DFT results

Ni3Co3Fe4 in Pm, #6, V_Ni^{×} (next to 4 Co, 6 Fe and 2 Ni), relative to the pure elements, supercell of 40 atoms; r²SCAN+rVV10 (remark: doubtful: it includes the strain energy of another functional's geometry); formation energy: 1.48 eV
NiK3O2 in P42/mnm, #136, V_K^{×} (12-fold site), relative to the pure elements, supercell of 24 atoms; AM05 (remark: doubtful: it includes the strain energy of another functional's geometry); formation energy: 0.36 eV